DFT results

compound; symmetry; case; functional; remark; result
MgCdTe2; Cm; -; PBE; -; mean atomic volume 35 A^3/atom
SiGe; Pmm2; -; SevenNet-l3i5 (machine-learned potential); -; mean atomic volume 22 A^3/atom
rock salt lanthanum phosphide; Fm3̄m; +3% biaxial strain in the (001) plane, other dimensions held; PBE+D3(BJ); doubtful; electronic DOS in a window of about ±0.2 eV centered on the Fermi energy 0.099 states/eV per atom
Heusler MgNi2In; Fm-3m; -1.5% biaxial strain in the (001) plane; optB88-vdW; -; mean atomic volume 15 A^3/atom
Sr2LaRuO6; R-3; -; PBEsol; -; magnetic moment per atom 0.3 μB/atom
In3Ga2Al3N8; Pm; -; MACE-MPA-0 (machine-learned potential); -; mean atomic volume 13 A^3/atom
Ti-Mo compound TiMo; Cmmm; -; EAM (force field); doubtful: it relaxed to a cell whose proportions differ from the given one's by over 8%; mean atomic volume 17 A^3/atom
SnBrI; -; 2D sheet; HSEsol; -; calculated energy gap 2.8 eV